With RPBE on r2SCAN+rVV10 geometries, we obtain for a short-circuited CoSi$_{2}$(001)/ZrO$_{2}$(100)/CoSi$_{2}$(001) heterostructure with Si-terminated CoSi$_{2}$ and with ZrO$_{2}$ in the tetragonal P42/nmc phase (8 cation planes thick, clamped to the polar phase's lattice, pseudocubic indices, fourfold axis in the plane along the polar phase's long axis, fluorite-type CoSi2 strained to fit the film, abrupt single-domain model) (remark: not checked against measurements; the film's middle turned polar) an energy measured from that of the same MIM capacitor with a polar film of 4 meV per formula unit.